Computed values

Formula  Symmetry  System  Theory  Remark  Result
reaction Si(OH)2F-OSiH3 + CH3COOH (aq, Si-O cleavage, SiO2 cluster model)  -  with 3 extra explicit water molecules and 1 M etchant, via an associative route  PBE0-D3(BJ)/SMD//B3LYP-D4  this method missed its lab check  G_rel of the reactant complex (RC) at 25 °C, with the infinitely separated reactants set to zero 9.6 kJ mol⁻¹; ΔG(INT1, adduct) at 25 °C relative to separated reactants 48.5 kJ mol⁻¹; G_rel of intermediate 2 (adduct, 25 °C, reference: reactants at infinite separation) 67.5 kJ mol⁻¹; Gibbs free energy of TS3 (Si-O bond cleavage) relative to the separated reactants at 25 °C 79.8 kJ mol⁻¹; Gibbs free energy change from the separated reactants to the product complex at 25 °C 42.2 kJ mol⁻¹
one F atom filling a single Si vacancy in the top atomic layer of the Si-terminated (021) facet of ZrSi2  -  axes c < a < b, F relaxes off the site  BEEF-vdW on rescaled rev-vdW-DF2 geometries  the same calculation in rev-vdW-DF2 missed its lab check on pure metals  energy to replace one silicon atom with fluorine, referred to gaseous HF less half a molecule of H2 and to solid silicon -1.65 eV; segregation energy relative to the equivalent site 5.6 Å below the surface (negative if this site is favored) -2.88 eV
layer-ordered wurtzite AlN with Sc on 50% of cation sites, all in every second (0001) cation layer  -  no applied stress or strain, modeled with an Al24Sc24N48 cell  r²SCAN+rVV10  -  mean Born effective charge of Sc, ⊥ c 3.22 e; mean Z*zz of Sc (z ∥ c) 3.08 e; mean Born effective charge of Al, ⊥ c 2.61 e; mean Z*zz of Al (z ∥ c) 2.79 e; mean Born effective charge of N, ⊥ c -2.91 e; mean Z*zz of N (z ∥ c) -2.94 e
the gas-phase dissociative electron attachment e⁻ + WSF → WS + F⁻  -  -  r²SCAN-D4//ωB97X-D3(BJ)  not checked against measurements; a ground state's spin is unsure  thermochemical threshold at 0 K 3.19 eV
4H-SiC  -  interstitial boron (B_i), total magnetization (μB): 0 for q = +3, 1 for q = +2, metastable minimum for q = +2  HSE06  one vibration describes it poorly; from an extrapolated curve; such barriers missed their lab check, and real ones can be far lower  classical barrier for electron capture at charge state +3 (configuration-coordinate diagram) 0.06 eV; Marcus barrier height for electron trapping at the defect with charge +3 0.07 eV; non-radiative hole-capture barrier by Marcus theory, starting from charge state +2 0.02 eV
the reactant complex of the gas-phase ligand exchange Ir(acac)(cod) + BH3 → IrH(cod) + BH2OC(CH3)(CHC(CH3)(O))  -  singlet; acac: acetylacetonate, cod: 1,5-cyclooctadiene  r²SCAN-D4//ωB97X-D3(BJ)  not checked against measurements  enthalpy change from the free reactants at 298 K -61.9 kJ mol⁻¹
O-vacancy defect in low-density a-InGaZnO4 (5.53 g cm⁻³)  -  average over sites  r²SCAN + transition-state theory  a learned potential made the glass; not checked against measurements  log10 vacancy hopping rate [s⁻¹], lowest-Ea jump, charge +2, 100 °C 4.2; log10 vacancy hopping rate [s⁻¹], lowest-Ea jump, charge +2, 250 °C 6.7; log10 vacancy hopping rate [s⁻¹], lowest-Ea jump, charge +2, 400 °C 8.1
SiF4 on Si(111) whose top Si atoms each carry one H  -  intact molecule, surface coverage 0.87 nm^-2  r²SCAN+rVV10  -  slab deformation energy 0.00 eV; adsorbate deformation energy 0.00 eV; interaction energy between the distorted adsorbate and distorted surface -0.17 eV; E_ads,nl (nonlocal dispersion part of the adsorption energy) -0.13 eV; adsorption ΔZPE 0.01 eV; highest-frequency harmonic mode of the adsorbate 1023 cm-1
decomposition of MoOCl4* to MoOCl3* + Cl* over silicon-terminated tetragonal MoSi2(112) with preadsorbed molybdenum (19.4 atoms/nm²)  -  in-plane cell area 1.24 nm²  optB88-vdW//rev-vdW-DF2  the same calculation in rev-vdW-DF2 missed its lab check on clean surfaces' barriers; the saddle has no imaginary mode on a rigid slab; an earlier saddle may be higher; the clean surface's value is doubtful; the top lies below the separated reactants or products  coverage-induced shift of the transition-state energy from its clean-surface value, both relative to the gas phase -4.97 eV
clean Si0.25Ge0.75(001)-2×1  -  band of the antisymmetric deformation of SiH3 bonded to Si (2 modes per cell) at the reacting site after the step SiH4(g) → SiH3* + H* (at the two atoms of one dimer (bare Si and bare Si)), in-plane cell area of 2.5 nm²  PBEsol  not checked against measurements; the product may have lower forms; rough, from few k-points  sum of the two in-plane components of the infrared intensity per cell 110 km/mol
Ru46W28N26 in the amorphous state  -  non-spin-polarized  RPBE on rescaled r²SCAN cells  not checked against measurements; a learned potential made the glass  ρ 12.65 g/cm³
O interstitial near the amorphous Al2O3/amorphous InGaZnO4 interface  -  0.5 Å from interface 1 in a-InGaZnO4, bonded to 1 O for q = +2 and to 2 Ga + 1 Zn for q = -2  HISS  one site in one model; shallow levels aren't counted; includes a wider rearrangement of the stack; the defect moves or rebonds away from this site  equilibrium charge state for EF = E_VBM of a-InGaZnO4 2 e; stable charge state with the Fermi level at the conduction band minimum of a-InGaZnO4 -2 e
tetragonal TiAl  P4/mmm  unsupported Ø 0.45 nm nanowire with [100] axial orientation, made, indices of the four-atom cell, 4 atoms per repeat, as Al2Ti2  r2SCAN  -  broken-bond fraction of the ideal bulk-truncated structure (bulk bonds ≤ 3.37 Å) 58 %; ratio of undercoordinated to total atoms Nuc/N_tot for the ideal bulk truncation 100 %
reaction Hf(MeCp)(NH2)* → Hf(MeCp)(NH)* + H* on Hf/N-terminated HfN(100)  -  -  RPBE//rev-vdW-DF2  this method puts whole depositions too far uphill; the program warned about an electronic state  reaction energy with each species adsorbed separately -0.27 eV
bare monoclinic ZrO2(-111)  -  ordered monolayer of the alcohol C12H26O (R-OH → RO* + H*, R = dodecyl, H* on a surface anion), 4.51 molecules per nm², 2 per cell  rev-vdW-DF2  this kind of calculation missed its lab check; such changes were mostly too negative; protons moved, so the layer isn't quite the equation's product  coating-induced work function change Δφ from the vacuum level shift under flat-band conditions -1.47 eV
gas-phase reaction Ir(acac)(cod) + H2 → IrH(cod) + Hacac  -  acac: acetylacetonato, cod: 1,5-cyclooctadiene  transition-state theory on ωB97M(2)//ωB97M-V  not checked against measurements; the saddle lies below the separated products; oxidative addition wasn't searched  log10 of the effective first-order rate constant in s⁻¹ for 100 Pa of coreactant at 200 °C -11.2; log10 of the effective first-order rate constant in s⁻¹ for 100 Pa of coreactant at 300 °C -7.3; log10 of the effective first-order rate constant in s⁻¹ for 100 Pa of coreactant at 400 °C -4.6